Computed values

- CsTiSeS2 (space group P-1), (100) surface, 10.8 Å film: HSEsol+SOC calculated smallest direct gap 1.905 eV
- IrLa3 (space group Pnma): r²SCAN+D3(BJ) density of states within about 0.4 eV of the Fermi level 1.089 states/eV per atom
- CsZnInP2 (space group C2/m), (010) surface, 8.3 Å film: LDA electron affinity 3.0 eV
- Al4MnPd3 (space group P4/mmm): MACE-MPA-0 (machine-learned potential) shear modulus (Hill average) 40.87 GPa, Young's modulus (Hill average) 110.6 GPa, elastic constant C11 164.4 GPa, elastic constant C12 109.3 GPa, elastic constant C13 118.7 GPa, elastic constant C33 124.5 GPa
- CuScSe2 (space group P3m1): PBEsol formation energy -1.1 eV/atom
- Al7P3As4 (space group Cm): MACE-MPA-0 (machine-learned potential) shear modulus (Hill average) 38.83 GPa, Young's modulus (Hill average) 101.8 GPa, Poisson's ratio (Hill average) 0.311, Vickers hardness (empirical estimate) 5.864 GPa
- CdSeTe2Zn2 (space group I-4m2), neutral point defect V_Zn, 30-atom supercell, referenced to the pure elements: WC (remark: doubtful: it includes the strain energy of another functional's geometry) formation energy 2.3 eV
- Ru2AgCuNi2 (space group Pm): PBEsol net magnetic moment 0.4 μB/atom
- BiSbSe2Te (space group R3m), 2D slab, 1 layer thick: PBEsol+D3 hole mass (harmonic mean over directions) 0.488 m_e
- Cd5SSeTe3 (space group Cm): HSE06 volume 32 Å³/atom
- Co3Cu2Ni5 (space group P3m1): PBEsol+SOC density of states within about 0.4 eV of the Fermi level 1.126 states/eV per atom, largest spin moment on one atom 1.716 μB, largest orbital moment on one atom, in size 0.074 μB
- (001) NbO4V surface (space group I41/a), 7.6 Å slab: HSE06 (remark: doubtful: it includes the strain energy of another functional's geometry) surface energy 0.5 J/m2
- Ba2PrSbO6 (space group R-3): PBEsol largest spin moment on one atom 1.772 μB
- Pt4Cu5 (space group I4/mmm), (001) surface, 5.7 Å film: WC density of states within about 0.2 eV of the Fermi level 0.962 states/eV per atom
- Mo3Se8V (space group Imm2), neutral point defect Vac_Se (site 4 of 4), 24-atom supercell: HSE06 net spin moment of the cell 1.999 μB, largest spin moment on one atom 1.575 μB
- (11-20) AsAuC2Ta4 surface (space group P-6m2), 6.5 Å slab: PBEsol calculated band gap 0.0 eV
- AgAuLiO4P (space group I-4): vdW-DF3-opt1 volume 12 Å³/atom
- La4Mn2Ni5PtSi8 (space group I-42m): PBEsol volume 16 Å³/atom
- Ni3PtSi3Ti (space group Cmm2): SOGGA (remark: doubtful: it includes the strain energy of another functional's geometry) formation energy -0.5 eV/atom
- Ga2In2N5Sc (space group Cm), neutral point defect In_i, 30-atom supercell: r2SCAN largest shift of a host atom 2.123 Å
- Cu2Mg2Sn2Sr (space group R-3m): PET-MAD-S 1.6 (machine-learned potential) lowest optical phonon at the zone centre (negative if imaginary) 51.71 cm⁻¹
- (100) NiSi3Sr surface (space group I4mm), 12.4 Å slab: HSE06 work function 3.7 eV
- (11-20) N4NbW2Zr surface (space group P-6m2), 7.3 Å slab: rMS-RPBEl work function 3.8 eV
- potassium difluorophosphate (space group Pnma), neutral point defect V_P, 24-atom supercell: PBEsol net spin moment of the cell 3 μB, largest spin moment on one atom 0.662 μB